Crystal	Symmetry	Case	Functional	Remark	Result
ordered W0.5Mo0.5S1.5Se0.5	#156	under biaxial strain of -1% in the (0001) plane	GFN1-xTB (tight binding)	-	direction-averaged hole mass m_h (harmonic mean) 0.765 m₀; ΔE vs. the undeformed cell 2.286 meV atom⁻¹; ⟨σ_∥⟩ (tension positive) -2.115 GPa
ordered Sc0.25Al0.75N	#8	keeping the GaAl3N4 lattice	SCAN	doubtful	direction-averaged hole mass m_h (harmonic mean) 4.001 m₀
HfGeSi2O8	#119	-	PBE	-	direction-averaged hole mass m_h (harmonic mean) 2.142 m₀
HfZrSeS3O2	-	sheet, +1% biaxial strain in its plane	GLLB-SC	-	direction-averaged hole mass m_h (harmonic mean) 0.506 m₀
Cd3SeTe2	#156	+1% uniaxial deformation along [1-100], cell otherwise fixed	PBE	doubtful: the gap is so narrow that the bands may be inverted	direction-averaged hole mass m_h (harmonic mean) 0.102 m₀
ordered Ba0.5Sr0.5ZrO3	#38	Amm2 starting geometry	PBE	doubtful	direction-averaged hole mass m_h (harmonic mean) 1.299 m₀
scandium tantalum oxide Sc3TaO7	#20	under biaxial strain of +1.6% in the (010) plane	PBEsol	-	direction-averaged hole mass m_h (harmonic mean) 1.525 m₀; ΔE vs. the undeformed cell 5.519 meV atom⁻¹; ⟨σ_∥⟩ (tension positive) 5.015 GPa
ordered In0.25Sc0.5Al0.25N	#156	-	r²SCAN	-	direction-averaged hole mass m_h (harmonic mean) 0.828 m₀
GeSi2	#12	-	PBE	-	direction-averaged hole mass m_h (harmonic mean) 0.188 m₀
LuBiAl2O6	R3	-2.4% biaxial strain in the (0001) plane	PBE	-	direction-averaged hole mass m_h (harmonic mean) 1.718 m₀; ΔE vs. the undeformed cell 17.93 meV atom⁻¹; ⟨σ_∥⟩ (tension positive) -11.03 GPa
AgSO3	P21/m	-	r2SCAN+D4	-	direction-averaged hole mass m_h (harmonic mean) 2.380 m₀
AsI3	R-3	-1.6% uniaxial strain along [1-100]	PBEsol+D3(BJ)	doubtful	direction-averaged hole mass m_h (harmonic mean) 1.096 m₀
α-quartz SiO2	P3221	-1.2% biaxial strain in the (0001) plane	PBE	doubtful	direction-averaged hole mass m_h (harmonic mean) 3.374 m₀
cadmium mercury telluride CdHg5Te6	#5	-	PBE	-	direction-averaged hole mass m_h (harmonic mean) 0.871 m₀
BaPO3	#14	ε_[100] = +3%, uniaxial	PBE	-	direction-averaged hole mass m_h (harmonic mean) 3.485 m₀; ΔE vs. the undeformed cell 1.872 meV atom⁻¹; uniaxial normal stress (compression negative) 1.232 GPa
barium tin lead oxide Ba2SnPbO6	#87	-	PBEsol	-	direction-averaged hole mass m_h (harmonic mean) 1.401 m₀
calcium titanium tin oxide Ca2TiSnO6	#87	-	LDA+U	doubtful	direction-averaged hole mass m_h (harmonic mean) 2.411 m₀
YScInN3	P3m1	-	WC	doubtful	direction-averaged hole mass m_h (harmonic mean) 0.421 m₀
ordered Ga0.5AlIn0.5O3	#146	under +2.25% shear between [1-100] and [0001]	PBEsol	doubtful	direction-averaged hole mass m_h (harmonic mean) 1.798 m₀
silver carbonate (Ag2CO3)	#12	keeping the Na2CO3 lattice	mBJ	doubtful	direction-averaged hole mass m_h (harmonic mean) 2.453 m₀
Sr2ZrTiO6	I4/m	-2.25% uniaxial strain along [110]	r²SCAN	doubtful	direction-averaged hole mass m_h (harmonic mean) 2.062 m₀
ordered CaZr0.5Ti0.5O3	#87	-	PBEsol	doubtful	direction-averaged hole mass m_h (harmonic mean) 0.727 m₀
HfS2	P-3m1	on the lattice of HfSe2	rev-vdW-DF2	-	direction-averaged hole mass m_h (harmonic mean) 0.932 m₀
ordered Cd0.5Zn0.5S	#8	under +5.4% shear between [100] and [010]	PBEsol	-	direction-averaged hole mass m_h (harmonic mean) 0.376 m₀; ΔE vs. the undeformed cell 4.138 meV atom⁻¹; shear stress 1.115 GPa